the gas-phase protolysis Rh(cod)Cp + HI → Rh(cod)I + CpH, cod: 1,5-cyclooctadiene; r2SCAN-D4//ωB97X-D3(BJ) (remark: the same calculation in ωB97M-V missed its lab check on transition metals' reaction enthalpies); reaction enthalpy at 298 K 50.5 kJ/mol
gas-phase ion-pair formation e⁻ + BH2(OiPr) → BH2⁻ + OiPr⁺ (rearranged) + e⁻; r2SCAN-D4//ωB97X-D3(BJ) (remark: not checked against measurements; a ground state's spin is unsure); thermochemical threshold energy at 0 K 10.95 eV
a regular O atom near the interface of amorphous Al2O3 on amorphous InGaZnO4, 1.2 Å into the amorphous Al2O3 from interface 1, total charge +1, reaction: O-H → H on another O, sought towards the channel's middle; HISS (remark: one path at one site in one model; not checked against measurements); forward barrier 0.37 eV
bare Ru(0001), ordered monolayer of the sulfonic acid C18H38O3S (R-SO3H → RSO3* + ½ H2, R = octadecyl), 3.97 molecules per nm², 1 per cell; optB88-vdW on rev-vdW-DF2 geometries (remark: not checked against measurements); reaction energy per molecule (from the uncoated surface and the gas, negative if favourable) -3.94 eV